We ran r2SCAN ΔSCF on r2SCAN+rVV10 geometries on a surface Mo atom (bonded to H, O and 10 Mo; 1.2 Å below the adsorbate-free surface's top heavy atom) beside reacted H2S (split into SH (on Mo) and H (on Mo)) on Mo(110)-(2×1) with 0.5 ML of O in threefold hollow sites (adsorbed at a surface density of 0.89 × 10¹⁴ per cm²) (remark: other products may be lower) and found that its Mo 3d5/2 core-level binding energy relative to E_F (calibrated against one experimental peak) is 228.08 eV, its binding energy offset of the molybdenum 3d5/2 photoemission peak from the substrate's own peak is 0.18 eV, its initial-state contribution to the Mo 3d5/2 core-level shift relative to the substrate peak is 0.28 eV and its relaxation contribution to the Mo 3d5/2 chemical shift with respect to the substrate peak is -0.10 eV.